With HSE06 ΔSCF on r2SCAN+rVV10 geometries, we obtain for a surface F atom (bonded to 4 Y; 1.6 Å below the surface's top heavy atom) of fluorinated (111) surface of cubic bixbyite Y2O3 with 9.3 F atoms per nm² (remark: its lab check passed, but had no case like this; one of several forms of this termination) a F 1s ionization potential (IP, relative to vacuum, aligned to one experimental line) of 690.07 eV. Calculations on the indium–tungsten neutral-atom pair in isolation (screened-to-unscreened ratio of the internuclear potential, for the lowest state found) with scalar-relativistic r2SCAN (remark: not checked against measurements; lacks spin-orbit coupling, which matters here) yield an interatomic screening function at 1.1 Å separation of 0.00371, an interatomic screening function at 1.2 Å separation of 0.00267, an interatomic screening function at 1.3 Å separation of 0.00192, an interatomic screening function at 1.4 Å separation of 0.00137, an interatomic screening function at 1.5 Å separation of 0.000967 and an interatomic screening function at 1.6 Å separation of 0.000680. Calculations on the gas-phase dissociative ionization e⁻ + 1,4-C6H4F2 → C6H4F⁺ (SMILES Fc1cc[c]cc1) + F + 2 e⁻ (parent molecule: 1,4-difluorobenzene) with ωB97M-V//ωB97X-D3(BJ) yield a thermochemical threshold at 0 K of 13.93 eV. With HSE06 ΔSCF on r2SCAN+rVV10 geometries, we obtain for an In atom (bonded to 3 C, and to O of the surface) of intact adsorbed InMe3 on α-cristobalite SiO2(101) with 2.4 OSiMe3 and 2.4 OH per nm² (coverage 0.61 per nm²) (remark: its lab check passed, but had no case like this; one of several forms of this termination; its calibration, in a metal, may not carry over) an E_B(In 3d5/2) (adsorbate-free surface E_vac = 0, calibrated to one experimental line) of 448.67 eV. With GGA-PBEsol, we obtain for the band of the bend of SiH bonded to Cl and two Ge (mixed with the wag of SiH2 bonded to two Ge; the lower in wavenumber of 2 such; one mode per cell) at the reacting site before the step Cl* + H* → HCl(g) (with both atoms from the first of two neighbouring top atoms that aren't dimerised (SiH-Cl and SiH-H); each site atom also has an outer H) on otherwise H-covered Ge(001)-2×1, with its top layer of Si (2.6 nm² cell) (remark: not checked against measurements; rough, from few k-points) an IR intensity per cell summed over both in-plane directions of 2000 km/mol. With scalar-relativistic r2SCAN, we obtain for the magnesium–lutetium neutral-atom pair in isolation (for the lowest state found, signed by the polarity of the lutetium end) an electric dipole moment μ(r = 2 Å) of 1.99 D, an electric dipole moment μ(r = 2.2 Å) of 1.91 D, an electric dipole moment μ(r = 2.4 Å) of 1.61 D, an electric dipole moment μ(r = 2.6 Å) of 0.46 D, an electric dipole moment μ(r = 2.8 Å) of 0.56 D and an electric dipole moment μ(r = 3 Å) of 0.65 D. Calculations on interstitial H in amorphous In-Zn oxide (In:Zn = 1:3) with HSE06 (relaxed in HSE06) (remark: a learned potential made the glass; not checked against measurements; the RPA puts such levels lower in energy; some of its traps are shallow in r2SCAN, and may ionise in a larger cell) yield a SD over samples of the (+1/-1) charge-transition level between the most stable sites of each charge of 0.21 eV. Calculations on SiH4 adsorbed on AlN(10-10) whose surface Al and N atoms each bind a single F and a single H, respectively (not dissociated, surface concentration 1.08E14 cm-2) with RPBE-D3//r2SCAN+rVV10 (remark: not checked against measurements) yield an adsorption energy (negative if bound) of -0.28 eV.